| Compound | Symmetry | System | Theory | Remark | Result | measured |
|---|---|---|---|---|---|---|
| amorphous InZnO_x (In/Zn = 2/1) | - | O atom (neighbours In at 2.10 Å (which has 5 O), In at 2.14 Å (5 O), In at 2.19 Å (5 O), In at 2.21 Å (6 O); 3.18 Å from the defect) at an O vacancy holding one H (charge +1; as H on metal; the missing O was bonded to 2 In and 2 Zn; nearest metals Zn at 1.8 Å, Zn at 2.0 Å, In at 2.1 Å, In at 3.0 Å and In at 3.7 Å) | r2SCAN ΔSCF | not checked against measurements; a learned potential made the glass; includes a lasting rearrangement of the glass; without the cell's charged background, about 0.2 eV higher per unit of positive charge | O 1s core-level binding energy shift relative to the O average in the defect-free film 0.71 eV | - |
| AlH3I(ads) → AlH3(ads) + I(ads) on Al/Cu-terminated η2-CuAl(001) in the b < c < a axis setting | - | - | r2SCAN+rVV10//rev-vdW-DF2 | the same calculation in rev-vdW-DF2 missed its lab check | forward activation barrier from the adsorbed reactant 0.39 eV | - |
| amorphous In-Ga-Zn-O (In:Ga:Zn = 3:2:1) | - | H atom (of a hydroxyl; nearest O at 1.019 and 1.57 Å; its O has Ga at 1.96 Å (which has 5 O), Ga at 1.98 Å (3 O), In at 2.42 Å (5 O)) at interstitial H (charge -1; as a hydroxyl; nearest metals Ga at 2.3 Å, In at 2.5 Å, Ga at 2.5 Å, In at 2.6 Å and In at 2.9 Å) | r2SCAN | such values missed their lab check, which had only other elements; a learned potential made the glass; metals trap two of the electrons, and in HSE06 such forms are almost never as stable as charge +1; includes a lasting rearrangement of the glass | quadrupolar coupling C_Q(²H) 0.147 MHz; EFG asymmetry parameter η 0.10 | - |
| Cl_O defect in amorphous InGaZnO4 with a low mass density of 5.53 g cm⁻³ | - | averaged over sites | HSE06 + transition-state theory with r2SCAN prefactors | a learned potential made the glass; not checked against measurements; a lower hop is often missed; one hop doesn't show how mobile it is | log10(rate/s⁻¹) of the lowest-barrier Cl hop to a new site, q = +1, T = 100 °C 0.1; log10(rate/s⁻¹) of the lowest-barrier Cl hop to a new site, q = +1, T = 250 °C 3.8; log10(rate/s⁻¹) of the lowest-barrier Cl hop to a new site, q = +1, T = 400 °C 5.9 | - |
| zinc-blende Ge0.5Si0.5 | F-43m, no. 216 | Nb substituting for Ge (Nb_{Ge}), ordered cell, defect charge -1, 2S = 2 | r2SCAN + T-matrix | not checked against measurements; leaves out scattering by the defect's spin or reorientation; the real, disordered material conducts heat much less well | frequency of the lowest phonon-scattering resonance, sharp or broad, determined from scattering phase shifts 2.5 THz | - |
| gaseous SiH4 | - | name: silane | binary-encounter-Bethe (BEB) theory on G0W0 levels//ωB97X-D3(BJ) | not checked against measurements | electron-impact TICS at 15 eV 0.628 Å²; electron-impact TICS at 20 eV 2.03 Å²; electron-impact TICS at 30 eV 3.88 Å²; electron-impact TICS at 50 eV 4.98 Å²; electron-impact TICS at 70 eV 5.01 Å²; electron-impact TICS at 100 eV 4.64 Å² | - |
| β-Si3N4(0001) functionalized with NH2 at 6.0/nm² and NH at 6.0/nm² | - | band of the symmetric N-H stretch of weakly hydrogen-bonded NH2 bonded to Si (one mode per cell) at the reacting site after the step N-H* + Ru(EtCp)(dmpd) → N-Ru(EtCp)* + Hdmpd (dmpd = 2,4-dimethylpentadienyl), computational cell 1.5 nm² in area | rev-vdW-DF2 | such values missed their lab check in r2SCAN+rVV10; the product may have lower forms | wave number (harmonic) 3337 cm⁻¹ | - |
| splitting of surface-bound SiH3N(CH3)2 into adsorbed SiH2N(CH3)2 and one hydrogen adatom on the silicon-terminated (10-12) face of NbSi2 precovered with 16.3 fluorine atoms per square nanometer | - | slab area 1.53 × 10⁻¹⁴ cm² per cell | r2SCAN+rVV10//rev-vdW-DF2 | the same calculation in rev-vdW-DF2 missed its lab check on clean surfaces' barriers; the layer has a lower arrangement that the search missed; the surface itself rearranges; the layer rearranges into a higher form than its reference, and a lower one may exist; may include a further rebuilding of the surface; it binds differently on the clean surface | change in transition-state energy from the clean surface, with both energies relative to the gas 2.03 eV | - |
| bare Au(111) | - | ordered monolayer of the carboxylic acid C8H8O2 (R-COOH → RCOO* + ½ H2, R = benzyl), 3.43 molecules per nm², 1 per cell | rev-vdW-DF2 | not checked against measurements; without the herringbone reconstruction | average reaction energy per adsorbate (uncoated surface and gas as reference, negative = favourable) -0.25 eV; monolayer formation energy per unit area from the uncoated surface and the gas (negative if favourable) -0.9 eV/nm²; WF of the uncoated surface 5.46 eV | - |
| SiZr2 | I4/mcm, no. 140 | rearranged defect that started as C on the Zr site | r2SCAN + defect scattering theory | not checked against measurements; a host atom left its site as it relaxed | direction-averaged residual resistivity per atomic percent in the dilute limit 62.2 μΩ cm per at.%; a-axis residual resistivity per atomic percent in the dilute limit 76.9 μΩ cm per at.%; residual resistivity increase per at.% of defects along [001], dilute limit 32.7 μΩ cm per at.% | - |
| interstitial Ag in amorphous BN with sp²-hybridized bonding | - | q = +1, EF = Eg/2 above the VBM, average of the lowest-energy sites of all cells | DD-PBE0 on r2SCAN geometries | not checked against measurements; the glass is a bond-switching model; the glass settled further in some cells | solution energy relative to an isolated Ag atom -1.55 eV | - |
| h-BN | - | O substituting for N (O_{N}), μ_tot(q = +1) = 0 μB, μ_tot(q = 0) = 1 μB | HSE06 | - | ε(0/1+) − Ev 4.81 eV; Ec − ε(0/1+) 0.74 eV | BN (h-BN, P63/mmc): defect level below the conduction band = 0.6 eV (for O, donor, O on N site); BN (hexagonal, P63/mmc): defect level below the conduction band = 0.56 eV (for O, donor, O on N site, temperature-dependent resistivity) |
| Nb_i in amorphous W4N | - | relaxed from the largest voids, site-averaged | r2SCAN | this method missed its lab check; a learned potential made the glass; some hops end in hardly any well; other atoms move most in some hops; single hops understate the barrier to diffusion | minimum migration energy for one hop 2.69 eV; saddle-point solution energy of the lowest-barrier hop vs. bulk Nb 3.02 eV | - |
| β-Ga2O3 | - | Zn–Li complex (Zn_{Ga}–Li_{i}), q = +1, S = 1/2, 4-fold coordinated Ga site with a mean O–Ga distance of 1.84 Å, approximate C1 symmetry | PBEsol on HSE06 geometries | - | total spin population on the Ga atoms -0.01 electrons; total spin population on the Li atoms 0.00 electrons; total spin population on the O atoms 1.00 electrons; total spin population on the Zn atoms 0.01 electrons | - |
| gaseous SiH2(C2H4) | - | name: (ethylene)dihydridosilicon | binary-encounter-Bethe (BEB) theory on G0W0 levels//ωB97X-D3(BJ) | not checked against measurements | electron impact energy at maximum σ_ion 65 eV | - |
| α-cristobalite SiO2(101) with 4.9 single silanols per nm² | - | C atom (in C4H9O2Sb; bonded to 3 H and C; one of 2 alike) of the adsorbed product of the step O-Sb(OEt)2* + H → O-Sb(OEt)(OCHMe)* + H2 (earlier: Sb(OEt)3 binds at O-H and loses OEt as EtOH), coverage 0.61 per nm² | HSE06 ΔSCF on r2SCAN+rVV10 geometries | its lab check passed, but had no case like this; the product may have lower forms; less sure, as electrons probably drifted into a level that the hole pulls down | C 1s binding energy (referenced to the vacuum level of the adsorbate-free surface, calibrated to one measured line) 290.17 eV | - |